Calculated properties

At the rVV10 level, Pt3NbSe2Te6 (space group P3m1) (remark: without LO-TO splitting) shows a top optical phonon of 226 cm⁻¹.
According to BEEF-vdW, HfZrCN (space group Pmn2_1) has an energy of formation of -0.9 eV per atom.
At the PBEsol level, ZnScSe2 (space group P4/mmm) (remark: without LO-TO splitting) shows a top optical phonon of 251 cm⁻¹.
According to HSE06, W3V (space group Cmmm) has a lowest optical phonon at the zone centre (negative if imaginary) of 104.2 cm⁻¹.
At the HSE06+BSE level, CsKZrF6 (space group P312) (-1.5% (10-10) biaxial strain) shows a binding energy of the lowest direct exciton of 3.830 eV, an energy of the lowest bright exciton of 6.072 eV and a refractive index at 589 nm with excitons of 1.497.
At the PBEsol+DMFT level, 1T-NbTe2 (uniaxial [11-20] strain of +0.75%) shows a largest lasting moment of a d shell in the paramagnet of 0.220 μB, a largest instantaneous moment of a d shell of 1.773 μB and a mass enhancement of the quasiparticles of 1.155.
At the HSE06 level, Hf2Si3Ge5 (space group R3m) shows a calculated band gap of 0.6 eV.
According to PET-OMat-S (machine-learned potential), GaAl3PBi3 (space group Cm) has a lowest optical phonon at the zone centre (negative if imaginary) of 31.69 cm⁻¹.
At the MACE-MPA-0 (machine-learned potential) level, ScPt5Si (space group P4/mmm) (remark: without LO-TO splitting) shows a top optical phonon of 339 cm⁻¹.
At the PBEsol level, Sr9Te2Se (space group C2/m) shows an elastic Debye temperature of 142.7 K.
At the r2SCAN level, ZrCu2Zn (space group Fm-3m) shows an energy of formation of -0.2 eV per atom.
At the r2SCAN level, ReRh2 (space group Cmcm) shows a lowest optical phonon at the zone centre (negative if imaginary) of 101.1 cm⁻¹.